Computed values

crystal  space group  theory  remark  heat of formation [eV per atom]
RbSe4TlY2  P-6m2  MACE-MPA-0 (machine-learned potential)  -  -1.6
Cr3Mo4Nb2  P-3m1  hybrid DFT (HSE06)  -  0.4
C2Nb3Sn2Ti  P3m1  DFT-LDA  -  -0.6
VMn2  Fd-3m  RPA@PBEsol  doubtful: it includes the strain energy of another functional's geometry  -0.1
AgScSe4Ti  Imma  SCAN+rVV10  doubtful: it includes the strain energy of another functional's geometry  -1.2
MoTi2Se3Te3  P3m1  SG4  doubtful: it includes the strain energy of another functional's geometry  -0.7
TlPbGeO3F  P-6m2  DFT (PBEsol)  -  -1.2
C4Br4S3  P-1  HSE06+D3(BJ)  -  0.1
chalcopyrite InLiTe2  -  DFT (r2SCAN)  -  -0.8
MnNiO8S2  P-3m1  MS2  doubtful: it includes the strain energy of another functional's geometry  -1.4
La5ScAs6  C2/m  DFT (r2SCAN)  -  -1.8
C5H8NO3PSe  P2_1/c  DFT-LDA  doubtful: it includes the strain energy of another functional's geometry  -0.6
Hf2MgN  C2/m  MS0  -  -0.9
KBaP  F-43m  PET-MAD-S 1.6 (machine-learned potential)  -  -0.9
Ca2LiAuIn4  Amm2  DFT (PBEsol)  -  -0.5
LiO6TiZr2  I4/m  DFT (r2SCAN)  -  -3.0
CaGePd3  Imma  r2SCAN-L  doubtful: it includes the strain energy of another functional's geometry  -0.6
Co3NbSi2  P4/mmm  DFT (PBEsol)  -  -0.5
NiReS4  Cmmm  RPA@r2SCAN  -  -0.2
AuCa4Cu3  Pmm2  DFT (r2SCAN)  -  -0.3
Ca2GeS8SnSr4  C2/m  DFT (PBEsol)  -  -1.7
Se7Sn3TeTi  Cm  HSE06+D3(BJ)  doubtful: it includes the strain energy of another functional's geometry  -0.5
KAg2PS4  I-42m  PET-OMat-S (machine-learned potential)  -  -0.5
Au2Mo3  I4/mmm  DFT (r2SCAN)  -  0.2